rev-vdW-DF2//r2SCAN+rVV10 gives the reaction SiH2Cl* → SiH2* + Cl* (decomposition of an adsorbed fragment; the group's Cl moves to a surface Si atom that is three or more bonds from its site, and its Si atom bonds to a surface Si atom that is two bonds from its site) at the two atoms of one dimer (Si-SiH2Cl and Si-Cl) on otherwise clean Si(001)-2×1 with one C atom in the nearest like top site not bonded to the site (in-plane supercell area 2.36 nm²) (remark: not checked against measurements; a state with two lone dangling bonds may have a lower, spin-polarized form) a reaction energy of -0.32 eV.

optB88-vdW//rev-vdW-DF2 predicts that decomposition of adsorbed CH3C(C)CHCC to adsorbed CH3C(C)CHC and adsorbed atomic carbon on the Ru(0001) surface (remark: not checked against measurements) has an energy of reaction with all species adsorbed separately of -0.58 eV.

RPBE//rev-vdW-DF2 predicts that the surface reaction SiF2(CH3)2_ads → SiF2CH3_ads + CH3_ads over W(110) (remark: not checked against measurements) has an energy of reaction with all species adsorbed separately of -0.64 eV.

RPBE//rev-vdW-DF2 predicts that the reaction H2* → 2 H* on Mo(110) precovered with 2.3 PhEt per nm² (1.75 nm² cell, PhEt: ethylbenzene) (remark: not checked against measurements; it may split as it lands) has an energy of reaction with all species adsorbed separately of -0.80 eV.